{"formula": "C7H6ClN3O4S2", "sg": "P1", "case": "+1.5% biaxial strain in the (001) plane, other dimensions held", "xc": "HSE06+D3", "calculated energy band gap [eV]": 4.59}
{"formula": "FeGaO4", "sg": "P21/c", "case": "on the lattice of RuGaO4", "xc": "r2SCAN", "calculated energy band gap [eV]": 0.00}
{"formula": "GaAl6Sb4As3", "sg": "R3m", "case": "+3% biaxial strain in the (0001) plane", "xc": "SCAN0", "calculated energy band gap [eV]": 1.53}
{"formula": "MgZn5S4Se2", "sg": "P3m1", "xc": "GW (G0W0@HSE06)", "calculated energy band gap [eV]": 3.27}